Simulation summary

When heavily N-doped diamond (Fd-3m, doping concentration 2.8 × 10²¹ cm⁻³, 1.56% of C lattice sites) (neutral dopants in a periodic supercell, lattice constants fixed at the undoped r2SCAN values, 3m site symmetry, without SOC) is calculated with DFT (r2SCAN) (remark: not checked against measurements), the calculated mean energy of the majority-spin N p level in the gap (above the valence band edge) is 2.30 eV, the calculated bottom of the majority-spin N p level in the gap (above the valence band edge) is 2.01 eV, the calculated top of the majority-spin N p level in the gap (above the valence band edge) is 2.45 eV, the fractional occupation of the in-gap N p level in the majority spin channel is 100 % and the share on N of the majority-spin N p level in the gap is 28 %.
When F-43m 3C-SiC with N impurities filling 3.7% of the Si sites (N_N = 1.8×10²¹ cm⁻³) (neutral dopants in a periodic supercell, lattice constants fixed at the undoped r2SCAN values, 3m site symmetry, without SOC) is calculated with LAK on r2SCAN geometries (remark: not checked against measurements; the valence band edge is ill-defined), the calculated mean energy of the majority-spin N p level in the gap (above the valence band edge) is 1.14 eV, the calculated bottom of the majority-spin N p level in the gap (above the valence band edge) is 0.69 eV, the calculated top of the majority-spin N p level in the gap (above the valence band edge) is 1.45 eV, the fractional occupation of the in-gap N p level in the majority spin channel is 100 % and the share on N of the majority-spin N p level in the gap is 36 %.